DFT results

AuMn2Pd2 in C2/m; r2SCAN meta-GGA; field gradient Vzz (Mn): 0.62 ×10²¹ V/m²; field gradient's asymmetry (Mn): 0.41; quadrupole coupling size (Mn): 4.96 MHz; highest NQR line (Mn): 1.44 MHz; field gradient Vzz (Pd): -1.77 ×10²¹ V/m²; field gradient's asymmetry (Pd): 0.36
Ba2LaSbO6 in C2/m; r2SCAN meta-GGA; field gradient Vzz (Ba): -4.20 ×10²¹ V/m²; field gradient's asymmetry (Ba): 0.69; quadrupole coupling size (Ba): 23.9 MHz; highest NQR line (Ba): 12.9 MHz; field gradient Vzz (La): -2.73 ×10²¹ V/m²; field gradient's asymmetry (La): 0.75